Calculated properties

formula & space group & method & remark & relative total energy (C2/m phase taken as zero) [meV per atom] \\
\hline
MoAs$_2$ & Cmc2$_1$ & vdW-DF-C09 & doubtful: it includes the strain energy of another functional's geometry & 49.88 \\
Ga$_2$O$_3$ & R3m & LDA & - & 71.10 \\
LiO & P$\bar{6}$m2 & WC & - & -6.28 \\